Computed values

[GGA-PBEsol] TiNbO4 in No. 65: a-axis length = 6.621 Å, unit cell dimension b = 6.755 Å, cell length c = 2.956 Å, mass density = 5.144 g/cm³, mean nearest-neighbor separation = 1.982 Å, shortest bond length from Ti to its first coordination sphere = 1.970 Å
[GGA-PBEsol] ordered Si0.5Ge0.25Sn0.25 in No. 160, -3.6% biaxial strain in the (0001) plane: a-axis length = 3.917 Å, cell length c = 20.54 Å, mass density = 4.518 g/cm³, mean nearest-neighbor separation = 2.418 Å, shortest bond length from Sn to its first coordination sphere = 2.535 Å, maximum first-shell bond length around tin = 2.584 Å